Pt₂La₂Ge (Immm, no. 71) | r2SCAN meta-GGA | plasma frequency: 3.08 eV | rms Fermi velocity: 5.33 ×10⁵ m/s | resistivity times mean free path: 29.0 ×10⁻¹⁶ Ω m² | lowest plasma frequency: 2.63 eV | highest plasma frequency: 3.64 eV | resistivity times mean free path along best axis: 22.6 ×10⁻¹⁶ Ω m²
C₁₈H₂₄CuN₂O₁₆S₂ (P1̄, no. 2) | r2SCAN+rVV10 | electron effective mass: 12.00 m_e
V₃O₅F (Pc, no. 7) | r2SCAN+U | elastic constant (C44): 114 GPa | elastic constant (C55): 116 GPa | elastic constant (C66): 162 GPa | elastic constant (C15): -6.0 GPa | elastic constant (C25): -1.2 GPa | elastic constant (C35): 0.9 GPa
HfZrNi2Ge4 (P4mm) | r2SCAN meta-GGA | nearest neighbours (Ni–Ge): 2.38 Å | nearest neighbours (Ge–Ge): 2.67 Å | nearest neighbours (Hf–Ge): 2.79 Å | nearest neighbours (Zr–Ge): 2.81 Å
AlIrCa (Pnma, no. 62) | r2SCAN meta-GGA | volume: 19.2 Å³/atom
Ca7SnN6 (Ibam) | r2SCAN meta-GGA | field gradient Vzz (Sn): 11.0 ×10²¹ V/m² | field gradient's asymmetry (Sn): 0.26
Ti₂ZrC₂ (R3̄m, no. 166) | r2SCAN meta-GGA | calculated band gap: 0.00 eV
Sn₂MnSe₃ (Pnma, no. 62) | r2SCAN+rVV10 | electron mass (along a): 0.23 m_e | electron mass (along b): 0.26 m_e | electron mass (along c): 0.87 m_e
Bi₂InPd₈ (Immm, no. 71) | r2SCAN meta-GGA | field gradient Vzz (In): -2.20 ×10²¹ V/m² | field gradient's asymmetry (In): 0.91 | quadrupole coupling size (In): 41.1 MHz | highest NQR line (In): 6.36 MHz | field gradient Vzz (Bi): -20.3 ×10²¹ V/m² | field gradient's asymmetry (Bi): 0.56
C3H3NO2S2 (P21/c) | HSE06 hybrid DFT | calculated band gap: 3.07 eV
InIrLa₃ (Cmmm, no. 65) | r2SCAN meta-GGA | absorption of a small sphere in water (400 to 700 nm): 17 μm²/μm³ | absorption of a small sphere in water (700 to 1350 nm): 5.6 μm²/μm³
C₆H₅AlO₆P₂ (P2₁/c, no. 14) | r2SCAN+rVV10 shifted to the HSE06 gap | refractive index at long wavelengths: 1.74 | electronic permittivity: 3.02 | refractive index at 589 nm: 1.77 | birefringence at long wavelengths: 0.174 | birefringence at 589 nm: 0.201 | Abbe number: 28
Ca2MnPtO6 (C2/m) | HSE06 hybrid DFT | sizes of the largest moments within atomic spheres (Mn): 2.66 μB
C16H28Cl2N4PdS2 (P-1) | r2SCAN+rVV10 | electron mass (along [110]): 0.45 m_e | electron mass (at 9° from [1−1−1]): 42 m_e
ZrSeS (P3m1, no. 156) | r2SCAN+rVV10 | bulk modulus: 36 GPa
Sr2MgIr4Ga3 (P-4m2) | r2SCAN meta-GGA | quadrupole coupling size (Mg): 1.16 MHz | highest NQR line (Mg): 0.349 MHz
ordered Ba₀.₅Ca₀.₅Ga (Cmcm, no. 63) | r2SCAN meta-GGA | reflectance (450 nm): 47 % | reflectance (550 nm): 52 % | reflectance (633 nm): 50 % | reflectance (650 nm): 49 %
Bi₁₂Pt₄La (Im3̄, no. 204) | r2SCAN+rVV10 | formation energy: -0.27 eV/atom
ZrTl₂I₄Cl₂ (C2/m, no. 12) | r2SCAN+rVV10 | field gradient Vzz (I): 12.5 ×10²¹ V/m² | field gradient's asymmetry (I): 0.92 | quadrupole coupling size (I): 209 MHz | highest NQR line (I): 55.9 MHz | field gradient Vzz (Cl): 3.01 ×10²¹ V/m² | field gradient's asymmetry (Cl): 0.37
HgPbTl₂I₆ (P1, no. 1) | r2SCAN+rVV10 | electrons per atom (filled shells, Hg 5d): 10 | band centre from the valence band top (filled shells, Hg 5d): -6.33 eV | electrons per atom (filled shells, I 5p): 5.3 | band centre from the valence band top (filled shells, I 5p): -1.44 eV
Bi₃Dy₅ (Pnma, no. 62) | r2SCAN+rVV10 | mean Bader basin volume (Dy): 21.6 Å³ | mean Bader basin volume (Bi): 40.6 Å³
Mg₃Si₄O₁₂ (Cc, no. 9) | r2SCAN+rVV10 | elastic constant (C46): -3.8 GPa
ZnGeF₄ (C2/c, no. 15) | r2SCAN with spin–orbit coupling | valence spin splitting: 0.00 meV | valence spin splitting coefficient α: 0.00 eV Å | conduction spin splitting: 0.00 meV | conduction spin splitting coefficient α: 0.00 eV Å
Np3ZrP4 (Cmmm) | r2SCAN meta-GGA | net spin moment (with spin-orbit coupling): 10.86 μB per formula unit